First-principles data

the (001) GdGaO3 surface [C2/m] (11.6 Å slab) was studied in GGA-PBEsol, where its conduction band minimum below the vacuum level equals 4.8 eV.